Calculated properties

Formula & Space group & System & Method & Remark & Formation energy [eV] \\
\hline
trigonal ordered In0.5Ga0.25Al0.25P & #156 & neutral aluminum self-interstitial (Al_i), 32 atoms per supercell, pure elements as reference & r2SCAN+D3(BJ) & doubtful: it includes the strain energy of another functional's geometry & 2.81 \\
trigonal Mo3VS6Se2 & #156 & neutral oxygen interstitial defect (O_i), 36 atoms per supercell, pure elements as reference & r2SCAN+D3(BJ) & doubtful: the cells may differ in a second way, such as a distortion that only some of them made, so their differences needn't come from the stated change & -0.68 \\
rhombohedral Ca2Rh3Ni & #166 & neutral hydrogen interstitial defect (H_i), 24 atoms per supercell, pure elements as reference & DFT-PBEsol & - & -0.39 \\
tetragonal ordered GaAs0.25Sb0.75 & #115 & neutral copper interstitial defect (Cu_i), 32 atoms per supercell, pure elements as reference & BEEF-vdW & doubtful: it includes the strain energy of another functional's geometry & 1.66 \\
rhombohedral KGdS2 & #166 & neutral gadolinium vacancy defect (Vac_Gd), 28 atoms per supercell, pure elements as reference & DFT-PBEsol & - & 9.81 \\
cubic YbHg & #221 & neutral ytterbium-on-mercury antisite defect (Yb_Hg), 32-site supercell, μ_Yb at the Yb-rich limit & r2SCAN+D4 & doubtful: it includes the strain energy of another functional's geometry & 0.18 \\
Y4Zn3Ga & R-3m & neutral Y vacancy (next to 1 Ga and 7 Zn), 32-atom cell, from the pure elements & DFT-PBEsol & - & 2.42 \\
Ge3Si7 & I-4m2 & neutral Si vacancy (site 2 of 4), 50-atom cell, Si-rich & DFT-PBEsol & - & 3.53 \\
Cu2Cr3AsS8 & R-3m & neutral S vacancy (next to 3 Cr and 1 Cu), 28-atom cell, from the pure elements & SevenNet-l3i5 (machine-learned potential) & - & 2.09 \\
hexagonal Zr4GaSnN2 & #187 & neutral tin vacancy defect (Vac_Sn), 32 atoms per supercell, pure elements as reference & mBEEF & doubtful: it includes the strain energy of another functional's geometry & 2.20 \\
tetragonal Sc3PdAg2 & #123 & neutral palladium vacancy defect (Vac_Pd), 24 atoms per supercell, pure elements as reference & PET-MAD-S 1.6 (machine-learned potential) & - & 2.61 \\
MnRh2In & P4/mmm & neutral Rh-on-In antisite, under -1% of biaxial strain in the (001) plane, 32-atom cell, from the pure elements & MACE-MPA-0 (machine-learned potential) & - & 1.23 \\
tetragonal Ti3Ni4As4 & #121 & neutral titanium vacancy defect (Vac_Ti) (site 2 of 2), 33 atoms per supercell, pure elements as reference & r2SCAN+rVV10 & doubtful: it includes the strain energy of another functional's geometry & 3.87 \\
monoclinic TiZr2TaSe8 & #12 & neutral selenium vacancy defect (Vac_Se) (site 4 of 4), 24 atoms per supercell, pure elements as reference & PET-OMat-S (machine-learned potential) & doubtful: it includes the strain energy of another functional's geometry & 2.97 \\
cubic NbMo15 & #221 & neutral molybdenum vacancy defect (Vac_Mo) (site 4 of 4), 32-site supercell, μ_Nb at the Nb-rich limit & BEEF-vdW & doubtful: it includes the strain energy of another functional's geometry & 2.89 \\
orthorhombic BaSi6 & #63 & neutral silicon vacancy defect (Vac_Si) (site 2 of 3), 28-site supercell, μ_Si at the Si-rich limit & DFT-r2SCAN & - & 0.85 \\
hexagonal NbMoCo4 & #187 & neutral molybdenum vacancy defect (Vac_Mo), 36 atoms per supercell, pure elements as reference & DFT-PBEsol & doubtful: the cells may be in different spin or electronic states, so their differences needn't come from the stated change & 2.52 \\
trigonal OsCd2C6N6 & #162 & neutral nitrogen vacancy defect (Vac_N), 30 atoms per supercell, pure elements as reference & DFT (LDA) & doubtful: it includes the strain energy of another functional's geometry & 5.11 \\
orthorhombic Ta2Si & #62 & neutral tantalum vacancy defect (Vac_Ta) (9-fold site), 24-site supercell, μ_Si at the Si-rich limit & PET-MAD-S 1.6 (machine-learned potential) & - & 2.80 \\
monoclinic NbWCN & #8 & neutral tungsten vacancy defect (Vac_W) (site 2 of 2), 24 atoms per supercell, pure elements as reference & DFT-HSE06 & doubtful: it includes the strain energy of another functional's geometry & 4.91 \\
tetragonal LaNiRhSn2 & #129 & neutral rhodium-on-nickel antisite defect (Rh_Ni), 30 atoms per supercell, pure elements as reference & DFT-r2SCAN & - & -0.54 \\
monoclinic LaScNi2Sn2 & #12 & neutral carbon interstitial defect (C_i), 24 atoms per supercell, pure elements as reference & DFT-r2SCAN & - & 1.63 \\
tetragonal TiTaRu6 & #123 & neutral ruthenium-on-tantalum antisite defect (Ru_Ta), 32 atoms per supercell, pure elements as reference & DFT-r2SCAN & - & 0.89 \\
trigonal KAgZrF6 & #149 & neutral hydrogen interstitial defect (H_i), 27 atoms per supercell, pure elements as reference & PET-OMat-S (machine-learned potential) & - & 0.94 \\
Ti2CSb & R-3m & neutral Ti vacancy, 28-atom cell, from the pure elements & SevenNet-0 (machine-learned potential) & - & 3.54 \\
hexagonal Au2InSn3 & #187 & neutral tin-on-indium antisite defect (Sn_In), 36 atoms per supercell, pure elements as reference & DFT-HSE06 & doubtful: it includes the strain energy of another functional's geometry & -0.03 \\
tetragonal Mo2RhPt & #123 & neutral boron interstitial defect (B_i), 32 atoms per supercell, pure elements as reference & r2SCAN-L & doubtful: it includes the strain energy of another functional's geometry & 0.98 \\
trigonal Sr3Ti2SnO9 & #164 & neutral oxygen vacancy defect (Vac_O) (next to 2 Ti), 30 atoms per supercell, pure elements as reference & revTPSS & doubtful: it includes the strain energy of another functional's geometry & 5.89 \\
Li2MnSnSe4 & I-4 & neutral Se vacancy, 32-atom cell, from the pure elements & DFT-r2SCAN & - & 2.11 \\
double perovskite LiLa2ReO6 & - & neutral lithium-on-lanthanum antisite defect (Li_La), 40 atoms per supercell, pure elements as reference & r2SCAN+D3(BJ) & doubtful: it includes the strain energy of another functional's geometry & 4.32 \\
WPt2Ni2 & C2/m & neutral Ni vacancy, 30-atom cell, from the pure elements & BEEF-vdW & doubtful: it includes the strain energy of another functional's geometry & 1.42 \\
rhombohedral BaSrNCl & #160 & neutral barium vacancy defect (Vac_Ba), 28 atoms per supercell, pure elements as reference & r2SCAN+D3(BJ) & - & 4.10 \\